| formula | symmetry | system | theory | result |
|---|---|---|---|---|
| intermetallic Au₃Cu₇ | C2/m | (100) slab, 19.9 Å thick | PET-OMat-S (machine-learned potential) | surface energy 1.31 J/m2 |
| NbW3Se6Te2 | Pm | neutral Te-on-Se antisite (site 3 of 6), 24-atom cell | r²SCAN+rVV10 | mean outward shift of the defect site's first shell of neighbours 0.049 Å; largest shift of a host atom 0.083 Å |
| zirconium zinc nitride Zr₃Zn₃N | Fd-3m | Hf_Zr center, site fraction 1/12 | r²SCAN+SOC | density of states within about 0.4 eV of the Fermi level 0.600 states/eV per atom |
| NiPt3TiSi3 | Cmm2 | - | SOGGA | computed band gap 0.00 eV |
| Sc2InN3 | P4/mmm | S substituting for N (next to 1 In and 5 Sc), 1 in 24 | PBEsol | substitution energy 1.01 eV |
| intermetallic Mg₄Zn₃ | P6₃/m | - | PBEsol+D3(BJ) | density of states within about 0.4 eV of the Fermi level 0.317 states/eV per atom |
| TlLi₂AsI₆ | R-3 | (11-20) slab, 10.8 Å thick | HSE12s | computed band gap 2.52 eV |
| LuSbI₆ | C2 | isolated sheet, 2-layer stack | MACE-MPA-0+D3(BJ) (machine-learned potential) | cleavage energy 0.20 J/m2 |
| intermetallic NiAg₂Zn₅ | I4/mmm | - | HSE06 | density of states within about 0.4 eV of the Fermi level 0.218 states/eV per atom |
| yttrium antimonide YSb₇ | Cm | intermediate pair | PBEsol0 | computed widest gap near the Fermi level 0.675 eV; computed gap between filled and empty levels 0.675 eV |
| magnesium beryllium zinc telluride MgBeZn₂Te₄ | Pm | - | PBEsol | mean electronic relative permittivity 7.734; long-wavelength refractive index (mean over directions) 2.781 |
| niobium molybdenum oxide Nb₂Mo₂O₁₁ | R-3m | vanadium on the Mo site, site fraction 1/4 | rVV10 | computed widest gap near the Fermi level 2.026 eV; computed gap between filled and empty levels 0.000 eV |